Calculated properties

At the r2SCAN+rVV10 level, a (001) slab of monoclinic copper zinc silicon sulfide in P21/m (remark: perhaps lowered by a distortion) shows a surface energy of 0.31 J/m². At the r2SCAN level, a (01-13) slab of trigonal tin ditelluride in P-3m1 shows a surface energy of 0.14 J/m².